Computed values

## bcc cobalt metal
DFT (r2SCAN) results
reflectivity at 450 nm: 55 %
reflectivity at 550 nm: 44 %
reflectivity at 633 nm: 41 %
reflectivity at 650 nm: 54 %

## Ga4AuAg3Ba2 (P-4m2, no. 115)
DFT (r2SCAN) results
reflectivity at 450 nm: 61 %
reflectivity at 550 nm: 65 %
reflectivity at 633 nm: 71 %
reflectivity at 650 nm: 71 %

## Zn2Sm (Imma, no. 74)
DFT (r2SCAN) results
reflectivity at 450 nm: 45 %
reflectivity at 550 nm: 53 %
reflectivity at 633 nm: 58 %
reflectivity at 650 nm: 58 %

## SnPt6Hf (P4/mmm, no. 123)
DFT (r2SCAN) results
reflectivity at 450 nm: 61 %
reflectivity at 550 nm: 54 %
reflectivity at 633 nm: 57 %
reflectivity at 650 nm: 58 %

## AlIr2Mg (Fm-3m, no. 225)
DFT (r2SCAN) results
reflectivity at 450 nm: 46 %
reflectivity at 550 nm: 46 %
reflectivity at 633 nm: 39 %
reflectivity at 650 nm: 38 %

## NiSr2Sb2 (C2/m, no. 12)
r2SCAN+rVV10 results
reflectivity at 450 nm: 31 %
reflectivity at 550 nm: 41 %
reflectivity at 633 nm: 42 %
reflectivity at 650 nm: 42 %

## Sr2Ag2Sn3 (Cmcm)
DFT (r2SCAN) results
reflectivity at 450 nm: 51 %
reflectivity at 550 nm: 51 %
reflectivity at 633 nm: 47 %
reflectivity at 650 nm: 45 %

## Zr2AuIn (P4/mmm)
DFT (r2SCAN) results
reflectivity at 450 nm: 44 %
reflectivity at 550 nm: 45 %
reflectivity at 633 nm: 47 %
reflectivity at 650 nm: 49 %

## ZnAg2La6 (P-3m1, no. 164)
DFT (r2SCAN) results
reflectivity at 450 nm: 60 %
reflectivity at 550 nm: 67 %
reflectivity at 633 nm: 66 %
reflectivity at 650 nm: 66 %

## NiCo3 (Pmmn, no. 59)
DFT (r2SCAN) results
reflectivity at 450 nm: 68 %
reflectivity at 550 nm: 71 %
reflectivity at 633 nm: 68 %
reflectivity at 650 nm: 67 %

## CaMn2Ge2 (I4/mmm)
DFT (r2SCAN) results
reflectivity at 450 nm: 43 %
reflectivity at 550 nm: 55 %
reflectivity at 633 nm: 47 %
reflectivity at 650 nm: 46 %

## Al4RhEuSi2 (P4/mmm, no. 123)
DFT (r2SCAN) results
reflectivity at 450 nm: 51 %
reflectivity at 550 nm: 52 %
reflectivity at 633 nm: 52 %
reflectivity at 650 nm: 52 %